Calculated properties

low-density amorphous InGaZnO4 (5.24 g/cm³), Zn atom (neighbours O at 1.95, 2.03 and 2.09 Å; H at 1.53 Å; nearest metal Zn at 2.96 Å; 1.53 Å from the defect) at an O vacancy holding one H (charge -1; as H on metal; the missing O was bonded to 2 In and 1 Zn; nearest metals In at 1.6 Å, In at 1.8 Å, Zn at 2.2 Å, Zn at 2.6 Å and In at 3.4 Å) by LAK ΔSCF on r2SCAN geometries (remark: not checked against measurements; a learned potential made the glass; metals trap two of the electrons, and in HSE06 such forms are almost never as stable as charge +1; without the cell's charged background, about 0.2 eV higher per unit of positive charge) -> Zn 2p binding energy relative to the average for zinc in the defect-free film 0.17 eV